Calculated properties

- Ca2SrZr2O7 (space group I4/mmm): BEEF-vdW theoretical band gap 3.18 eV